First-principles data

According to DFT (r2SCAN), tetragonal Ga$_{2}$GeMgN$_{4}$ (space group I$\bar{4}$2m, no. 121) (remark: signs depend on the cell's orientation) has a 41 component of the linear electro-optic tensor r of 0.07 pm/V and a 63 component of the linear electro-optic tensor r of 0.02 pm/V.
At the DFT (r2SCAN) level, GaAlN2 (space group I-42d) (remark: signs depend on the cell's orientation) shows a 63 component of the linear electro-optic tensor r of 0.27 pm/V and a 41 component of the linear electro-optic tensor r of 0.25 pm/V.
At the r²SCAN and r²SCAN+rVV10 level, trigonal CdMg$_{4}$Se$_{5}$ (space group P3m1, no. 156) (remark: signs depend on the cell's orientation) shows a 33 component of the linear electro-optic tensor r of -0.28 pm/V.
According to r²SCAN and r²SCAN+rVV10, trigonal Mg$_{5}$SeTe$_{4}$ (space group P3m1, no. 156) (remark: signs depend on the cell's orientation) has a 33 component of the linear electro-optic tensor r of -0.16 pm/V.